Calculated properties

Task: estimate the GFN1-xTB (tight binding) result for trigonal ordered Ga0.5Al0.5P0.25As0.75 [P3m1, no. 156] (uniaxially strained by +1% along [0001]).
Answer: ΔE vs. the undeformed cell 0.782 meV atom⁻¹ and σ_uniaxial (tensile > 0) 1.083 GPa

Task: estimate the GLLB-SC result for tetragonal Mg2SnTe4 [I-42m, no. 121].
Answer: computed minimum direct band gap 2.281 eV

Task: estimate the hybrid DFT (HSE06) result for trigonal Sn7Ge4C [P3m1, no. 156] (remark: doubtful: it includes the strain energy of another functional's geometry).
Answer: heat of formation 0.4 eV/atom

Q: What does DFT-PBEsol give for ZrAgGe [I4/mmm]?
A: The DOS within ~0.2 eV of EF is 0.275 states/eV per atom.

Task: estimate the DFT (r2SCAN) result for monoclinic MgZnBiSbN4 [Pc, no. 7] ((001) biaxial strain, ε = +1%).
Answer: longest Sb–neighbour distance in the first coordination sphere 2.024 Å and perpendicular strain ε⊥ along the (001) normal -1.538 %

Task: estimate the r²SCAN+rVV10 result for trigonal Ti3CoPt2Si3 [P3m1, no. 156] (remark: doubtful: it includes the strain energy of another functional's geometry).
Answer: heat of formation -0.5 eV/atom

Task: estimate the DFT-PBEsol result for monoclinic silver zinc tin sulfide (Ag2ZnSnS4) [P2, no. 3].
Answer: volume per atom 23 A^3/atom

Q: What does DFT-PBEsol give for orthorhombic ordered Ba0.5Sr0.5AlF5 [Imm2, no. 44] (remark: doubtful: it relaxed to a cell whose proportions differ from the given one's by over 8%)?
A: The volume per atom is 15 A^3/atom.

Task: estimate the DFT-PBEsol result for trigonal Ca2Ni3CuSnSi [P3m1, no. 156].
Answer: lowest zone-centre optic mode frequency (negative when imaginary) 51.62 1/cm

Q: What does DFT-PBEsol give for Pt8Sn [I4/mmm] (-1.6% biaxial strain in the (110) plane)?
A: The volume per atom is 15 A^3/atom.

Task: estimate the hybrid DFT (HSE06) result for hexagonal zinc selenide.
Answer: computed minimum direct band gap 2.475 eV
Experiment gives it a band gap of 2.83 eV (wurtzite).

Task: estimate the MACE-MPA-0 (machine-learned potential) result for orthorhombic Li2CdSiSe2Te2 [Fmm2, no. 42].
Answer: lowest zone-centre optic mode frequency (negative when imaginary) 42.01 1/cm

Q: What does SevenNet-0 (machine-learned potential) give for rhombohedral Ca2ReRh3 [R-3m, no. 166]?
A: The volume per atom is 19 A^3/atom.

Q: What does hybrid DFT (HSE06) give for Hf8FeCoZn2 [I4/mmm]?
A: The computed band gap is 0.0 eV.

Task: estimate the DFT (LDA) result for tetragonal ordered Fe3Sn0.5Si0.5 [P4/mmm, no. 123] (spin-paired calculation).
Answer: DOS within ~0.2 eV of EF 1.970 states/eV per atom

Task: estimate the DFT-PBEsol result for monoclinic AgAu3Sn [C2/c, no. 15].
Answer: heat of formation -0.1 eV/atom